Calculated properties

r2SCAN meta-GGA run on Ag3Cu3P2S8 (space group P1), (01-1) surface finished: surface energy = 0.19 J/m²
r2SCAN+rVV10 run on Cs2TlAs3P4(10-1) surface (space group Cc, No. 9) finished: surface energy = 0.24 J/m²
r2SCAN meta-GGA run on KGa5N5H(01-11) surface (space group P3m1, No. 156) (remark: may be polar) finished: surface energy = 1.48 J/m²
r2SCAN meta-GGA run on Sr3SnO4 (space group I-43m), (100) surface finished: surface energy = 0.59 J/m²
r2SCAN meta-GGA run on Ca3Mg6Si5 (space group P63/m), (11-20) surface finished: surface energy = 0.90 J/m²
r2SCAN meta-GGA run on wurtzite aluminum antimonide(11-20) surface finished: surface energy = 0.58 J/m²
r2SCAN+rVV10 run on NbNOF6(1-10) surface (space group P-1, No. 2) (remark: may be polar) finished: surface energy = 0.54 J/m²
r2SCAN meta-GGA run on Be2Mn2Al3Ir5Se16(001) surface (space group P2/m, No. 10) finished: surface energy = 0.69 J/m²
r2SCAN meta-GGA run on NiPtAl2Si2(100) surface (space group P-4m2, No. 115), NM calculation finished: surface energy = 1.65 J/m²
r2SCAN meta-GGA run on NaCaTi2W2Co4GeAs5(001) surface (space group Pm, No. 6), NM calculation finished: surface energy = 0.99 J/m²
r2SCAN+rVV10 run on SOF2 (space group P21/c), (111) surface finished: surface energy = 0.14 J/m²
r2SCAN+U run on rhombohedral iron(III) fluoride(11-20) surface finished: surface energy = 0.77 J/m²
r2SCAN meta-GGA run on Yb2HfO4 (space group Pbam), (010) surface finished: surface energy = 1.16 J/m²
r2SCAN meta-GGA run on C40 niobium disilicide(10-13) surface finished: surface energy = 2.35 J/m²
r2SCAN meta-GGA run on Ni17BeGe6(100) surface (space group P4/nmm, No. 129), NM calculation finished: surface energy = 2.29 J/m²
r2SCAN+rVV10 run on Sr6BiS2ClF10(107) surface (space group I4mm, No. 107) finished: surface energy = 0.65 J/m²